Crystal  System  Theory  Remark  Result
surface-hydroxylated m-ZrO2(-111) (4.5 OH_br/nm²)  C atom (in C5H5Zr; bonded to H, 2 C and Zr; one of 5 alike) of the adsorbed product of the step O-H* + (O)2Zr(C5H5)(NMe2)* → (O)3Zr(C5H5)* + HNMe2 (earlier: ZrCp(NMe2)3 binds at O-H and loses NMe2 as HNMe2, then the grafted group loses NMe2 as HNMe2 to another O-H), 0.75 nm⁻² coverage  r²SCAN ΔSCF on r²SCAN+rVV10 geometries  not checked against measurements; the product may have lower forms  core-level C 1s binding-energy shift (relative to C bonded to H, 2 C and Zr in gaseous ZrCp(NMe2)3) -0.30 eV; initial-state part of the C 1s shift (relative to C bonded to H, 2 C and Zr in gaseous ZrCp(NMe2)3) 0.45 eV; final-state (screening) part of the C 1s shift (relative to C bonded to H, 2 C and Zr in gaseous ZrCp(NMe2)3) -0.75 eV
bare silicon (111) in the adatom and rest-atom (2×2) reconstruction  C atom (bonded to H and 2 C; one of 2 alike) of intact adsorbed pyridine, 0.65 nm⁻² coverage  PBEsol ΔSCF on r²SCAN+rVV10 geometries  not checked against measurements; the real surface's full reconstruction is left out  core-level C 1s binding-energy shift (relative to C bonded to H and 2 C in gaseous pyridine, the lower in binding energy of 2 such) -1.87 eV
SiO2(101) (α-cristobalite, single SiOH: 4.9 nm⁻²)  C atom (in C4H12NO3Si; bonded to 3 H and C; C-C 1.52 Å) of the adsorbed product of the step O-SiH2(NEt2)* + O3 → O-SiH2(NEtCHMe-OOOH)* (earlier: SiH2(NEt2)2 binds at O-H and loses NEt2 as HNEt2), 0.61 nm⁻² coverage  HSE06 ΔSCF on r²SCAN+rVV10 geometries  not checked against measurements; the product may have lower forms  core-level C 1s binding-energy shift (relative to C bonded to 3 H and C in gaseous SiH2(NEt2)2) -0.12 eV
TiN(111) with a complete O monolayer at the would-be N positions and 1/3 ML of H bound to O  C atom (in C6H19N2Si, which has no bond to the surface; bonded to 3 H and N; C-N 1.49 Å; one of 3 alike) of reacted SiMe2(NMe2)2 (turned into C6H19N2Si (with H from the slab, with no bond to the surface)), 1.08 nm⁻² coverage  r²SCAN ΔSCF on r²SCAN+rVV10 geometries  not checked against measurements; an idealized termination; other products may be lower; the hole is probably overscreened in this small cell; a charge-transfer final state, so the main line may lie higher  core-level C 1s binding-energy shift (relative to C bonded to 3 H and N in gaseous SiMe2(NMe2)2, after adding the adsorbate-free surface's work function) 0.04 eV
bare amorphous Al2O3  C atom (bonded to 3 H, and to Al of the surface) of intact adsorbed GaMe3, coverage 0.90 per nm²  PBEsol ΔSCF on r²SCAN+rVV10 geometries  not checked against measurements; one small patch, and a learned potential made the glass; partly dissociated, with a bond stretched by over 18%; at best metastable, as a reacted form is lower  core-level C 1s binding-energy shift (relative to C bonded to 3 H and Ga in gaseous GaMe3) 0.06 eV
bare Ta(110)  C atom (bonded to 3 H and C) of intact adsorbed EtOH, coverage 0.81 per nm²  r²SCAN ΔSCF on r²SCAN+rVV10 geometries  not checked against measurements; at best metastable, as a reacted form is lower  core-level C 1s binding-energy shift (relative to C bonded to 3 H and C in gaseous EtOH, after adding the adsorbate-free surface's work function) -0.32 eV; initial-state part of the C 1s shift (relative to C bonded to 3 H and C in gaseous EtOH, after adding the adsorbate-free surface's work function) 1.70 eV; final-state (screening) part of the C 1s shift (relative to C bonded to 3 H and C in gaseous EtOH, after adding the adsorbate-free surface's work function) -2.02 eV
Ru(0001)-(1×1)-H with H in all fcc hollows  C atom (in a molecule with no bond to the surface; bonded to 3 H and N; one of 4 alike) of intact adsorbed SiMe2(NMe2)2, 0.99 nm⁻² coverage  PBEsol ΔSCF on r²SCAN+rVV10 geometries  not checked against measurements; at best metastable, as a reacted form is lower  core-level C 1s binding-energy shift (relative to C bonded to 3 H and N in gaseous SiMe2(NMe2)2, after adding the adsorbate-free surface's work function) -0.76 eV
pristine copper (111) substrate  C atom (bonded to 3 H and C) of intact adsorbed (1,3-cyclohexadiene)(methylcyclopentadienyl)iridium, 0.67 nm⁻² coverage  r²SCAN ΔSCF on r²SCAN+rVV10 geometries  not checked against measurements; partly dissociated, with a bond stretched by over 18%  core-level C 1s binding-energy shift (relative to C bonded to 3 H and C in gaseous Ir(MeCp)(chd), after adding the adsorbate-free surface's work function) -0.98 eV; initial-state part of the C 1s shift (relative to C bonded to 3 H and C in gaseous Ir(MeCp)(chd), after adding the adsorbate-free surface's work function) 1.05 eV; final-state (screening) part of the C 1s shift (relative to C bonded to 3 H and C in gaseous Ir(MeCp)(chd), after adding the adsorbate-free surface's work function) -2.03 eV
alpha-Ge  C(Ge)-Bi(Ge) pair, at the measured lattice, charge -1, atom: C with 3 Ge at 1.98 to 2.00 Å, part of the defect  HSE06 ΔSCF on r²SCAN geometries  such values missed their lab check; one k-point can split like atoms by about 0.3 eV  core-level C 1s binding-energy shift (relative to C on Ge's site at charge 0) -1.72 eV
bare Pnma-NiSi(010) (shortest cell edge along b)  C atom (bonded to O and Co) of intact adsorbed CoCp(CO)2, 0.89 nm⁻² coverage  RPBE ΔSCF on r²SCAN+rVV10 geometries  not checked against measurements; the thin slab distorts; the surface is metastable, as it has a lower form; partly dissociated, with a bond stretched by over 18%  core-level C 1s binding-energy shift (relative to C bonded to O and Co in gaseous CoCp(CO)2, after adding the adsorbate-free surface's work function) -2.30 eV
OH-terminated m-HfO2(-111) (terminal OH: 2.3 nm⁻², bridging OH: 2.3 nm⁻²)  C atom (bonded to 3 H and F) of intact adsorbed CH3F, 0.76 nm⁻² coverage  HSE06 ΔSCF on r²SCAN+rVV10 geometries  not checked against measurements; less sure, as electrons probably drifted into a level that the hole pulls down  core-level C 1s binding-energy shift (relative to C bonded to 3 H and F in gaseous CH3F) -1.00 eV
pristine molybdenum (110) substrate  C atom (bonded to H and 2 C, and to Mo of the surface; C-C 1.44 to 1.45 Å, C-surface Mo 2.61 Å) of intact adsorbed NiCp2, 0.89 nm⁻² coverage  RPBE ΔSCF on r²SCAN+rVV10 geometries  not checked against measurements; partly dissociated, with a bond stretched by over 18%; at best metastable, as a reacted form is lower  core-level C 1s binding-energy shift (relative to C bonded to 4 H in gaseous CH4, after adding the adsorbate-free surface's work function) -1.94 eV
pristine silver (111) substrate  C atom (in C2H5; bonded to 2 H and C, and to Ag of the surface) of the adsorbed product of the step ZnEt2 → ZnEt* + Et*, 0.87 nm⁻² coverage  PBEsol ΔSCF on r²SCAN+rVV10 geometries  not checked against measurements; the product may have lower forms  core-level C 1s binding-energy shift (relative to C bonded to 3 H and C in gaseous ZnEt2, after adding the adsorbate-free surface's work function) -2.94 eV
zinc-blende InP  Si(In)-C(P) pair, charge 0, atom: C with 1 Si at 1.87 Å and 3 In at 2.30 Å, part of the defect  PBEsol ΔSCF on r²SCAN geometries  such values missed their lab check; one k-point can split like atoms by about 0.3 eV  core-level C 1s binding-energy shift (relative to C on P's site at charge -1) 0.58 eV
SiO2 on 4H-SiC(11-20)  C atom (bonded to 1 H at 1.09 Å and 3 Si at 1.85 to 1.88 Å; bonded to the added H; 2.2 Å into the 4H-SiC from the interface) at a Si vacancy with added 2 H (charge -1; spin moment 1 μB; 2.1 Å into the 4H-SiC from the interface) in a stack  PBEsol ΔSCF on HSE06 geometries  atoms' shifts narrowly missed their lab check; one small model of the interface; the mean of any spin-split line  core-level C 1s binding-energy shift (relative to the same atom without the defect) -0.64 eV
pristine tungsten (110) substrate  C atom (bonded to 3 H and C) of intact adsorbed EtI, 0.88 nm⁻² coverage  r²SCAN ΔSCF on r²SCAN+rVV10 geometries  not checked against measurements; at best metastable, as a reacted form is lower  core-level C 1s binding-energy shift (relative to C bonded to 3 H and C in gaseous EtI, after adding the adsorbate-free surface's work function) -1.28 eV; initial-state part of the C 1s shift (relative to C bonded to 3 H and C in gaseous EtI, after adding the adsorbate-free surface's work function) 0.94 eV; final-state (screening) part of the C 1s shift (relative to C bonded to 3 H and C in gaseous EtI, after adding the adsorbate-free surface's work function) -2.22 eV
bare β-Si3N4(0001)  C atom (bonded to H and 2 C; C-C 1.36 to 1.42 Å; one of 2 alike) of intact adsorbed HfCp(NMe2)3, coverage 0.67 per nm²  PBEsol ΔSCF on r²SCAN+rVV10 geometries  not checked against measurements; the surface is metastable, as it has a lower form; partly dissociated, with a bond stretched by over 18%; at best metastable, as a reacted form is lower  core-level C 1s binding-energy shift (relative to C bonded to H, 2 C and Hf in gaseous HfCp(NMe2)3) -0.03 eV
bare θ-TaN(0001), ending in Ta  C atom (in C2H3O; bonded to O and C, and to 3 Ta of the surface) of reacted acetic acid (split into C2H3O (on Ta), O (on Ta) and H (on Ta)), 1.12 nm⁻² coverage  r²SCAN ΔSCF on r²SCAN+rVV10 geometries  not checked against measurements; the surface is metastable, as it has a lower form; other products may be lower  core-level C 1s binding-energy shift (relative to C bonded to 2 O and C in gaseous AcOH, after adding the adsorbate-free surface's work function) -5.25 eV; initial-state part of the C 1s shift (relative to C bonded to 2 O and C in gaseous AcOH, after adding the adsorbate-free surface's work function) -0.62 eV; final-state (screening) part of the C 1s shift (relative to C bonded to 2 O and C in gaseous AcOH, after adding the adsorbate-free surface's work function) -4.63 eV
hexagonal BN  V(B)-C(B) pair, at the measured lattice, charge -2, atom: C with 3 N at 1.28 to 1.43 Å, part of the defect  PBEsol ΔSCF on r²SCAN geometries  such values missed their lab check; less sure, as charge may have moved towards the hole  core-level C 1s binding-energy shift (relative to C on N's site at charge -1) 5.95 eV
hydroxylated (111)-oriented slab of bixbyite In2O3 with 3.4 bridged OH groups per nm²  C atom (in CH4GaO; bonded to 3 H and Ga) of the adsorbed product of the step O-GaMe2* + H2O → O-GaMe(OH)* + CH4 (earlier: GaMe3 binds at O-H and loses Me as CH4), 0.56 nm⁻² coverage  r²SCAN ΔSCF on r²SCAN+rVV10 geometries  not checked against measurements; the product may have lower forms  core-level C 1s binding-energy shift (relative to C bonded to 3 H and Ga in gaseous GaMe3) -1.15 eV; initial-state part of the C 1s shift (relative to C bonded to 3 H and Ga in gaseous GaMe3) -0.21 eV; final-state (screening) part of the C 1s shift (relative to C bonded to 3 H and Ga in gaseous GaMe3) -0.94 eV
bare, unpassivated (10-10) AlN  C atom (in C6H18HfN3; bonded to 3 H and N; C-N 1.46 Å) of the adsorbed product of the step Hf(NMe2)4 → Hf(NMe2)3* + NMe2*, 1.08 nm⁻² coverage  HSE06 ΔSCF on r²SCAN+rVV10 geometries  not checked against measurements; the product may have lower forms  core-level C 1s binding-energy shift (relative to C bonded to 3 H and N in gaseous Hf(NMe2)4, a mean over 8 such atoms) -0.62 eV
clean (10-10) surface of wurtzite ZnO  C atom (in C2H5Zn; bonded to 2 H, C and Zn) of the adsorbed product of the step ZnEt2 → ZnEt* + Et*, 0.75 nm⁻² coverage  PBEsol ΔSCF on r²SCAN+rVV10 geometries  not checked against measurements; the product may have lower forms  core-level C 1s binding-energy shift (relative to C bonded to 2 H, C and Zn in gaseous ZnEt2) -0.25 eV
pristine rhodium (111) substrate  C atom (bonded to H and 2 C, and to Rh of the surface; one of 6 alike) of intact adsorbed CoCp2, 1.01 nm⁻² coverage  PBEsol ΔSCF on r²SCAN+rVV10 geometries  not checked against measurements; partly dissociated, with a bond stretched by over 18%; includes a rearrangement of the slab  core-level C 1s binding-energy shift (relative to C bonded to 4 H in gaseous CH4, after adding the adsorbate-free surface's work function) -1.24 eV
bare (110)-oriented surface of rutile-structured TiO2  C atom (in C2H5Zn; bonded to 2 H, C and Zn) of the adsorbed product of the step ZnEt2 → ZnEt* + Et*, 0.87 nm⁻² coverage  r²SCAN ΔSCF on r²SCAN+rVV10 geometries  not checked against measurements; the product may have lower forms  core-level C 1s binding-energy shift (relative to C bonded to 2 H, C and Zn in gaseous ZnEt2) -0.03 eV; initial-state part of the C 1s shift (relative to C bonded to 2 H, C and Zn in gaseous ZnEt2) 1.22 eV; final-state (screening) part of the C 1s shift (relative to C bonded to 2 H, C and Zn in gaseous ZnEt2) -1.25 eV